Computed values

At the r2SCAN+rVV10 level, Cl14CsPu in C2 shows an electrons per atom (filled shells, Cs 5p) of 6.0, a band centre from the Fermi level (filled shells, Cs 5p) of -6.28 eV, an electrons per atom (filled shells, Pu 6d) of 2.5, an electrons per atom (filled shells, Pu 5f) of 4.8, a band centre from the Fermi level (filled shells, Pu 5f) of -1.64 eV and an electrons per atom (filled shells, Cl 3p) of 5.1.
At the r2SCAN+rVV10 level, MoNbS8Ta2 in Pmm2 shows an elastic constant (C11) of 210 GPa, an elastic constant (C12) of 7.4 GPa, an elastic constant (C13) of 61.0 GPa, an elastic constant (C22) of 51.3 GPa, an elastic constant (C23) of 8.0 GPa and an elastic constant (C33) of 207 GPa.
At the r2SCAN meta-GGA level, Ag4F7Mg in C2/m shows a net magnetic moment of 0.08 μB/atom.
According to r2SCAN meta-GGA, GeO8Zr3 in I-42m has an electrons per atom (filled shells, Zr 4d) of 1.7, a band centre from the valence band top (filled shells, Zr 4d) of -3.20 eV, an electrons per atom (filled shells, Ge 4s) of 0.6, a band centre from the valence band top (filled shells, Ge 4s) of -7.03 eV, an electrons per atom (filled shells, Ge 4p) of 0.9 and a band centre from the valence band top (filled shells, Ge 4p) of -4.25 eV.
According to r2SCAN meta-GGA, the 193Ir Mössbauer effect in IrMgZn4 in P6/mmm has an isomer shift against Ir metal (Ir) of -0.72 mm/s.
According to r2SCAN shifted to the HSE06 gap, BiI3O9 in P21/c has an onset of direct absorption at 1 per μm of 4.53 eV, a computed onset above band gap of 0.27 eV, an onset of direct absorption at 10 per μm of 4.71 eV, a direct absorption at 589 nm of 0.00 per μm and an efficiency of an ideal solar cell 0.5 μm thick by direct absorption of 0.0 %.
According to r2SCAN meta-GGA, Cu2Pt3Rh in P4/mmm has a mean spins with what they induce (Rh) of 0.97 μB.
According to r2SCAN+U, CuF6LiTl in C2/c has an energy above hull of 18 meV/atom, a density of 5.97 g/cm³ and a formation energy with spin-orbit coupling of -2.221 eV/atom.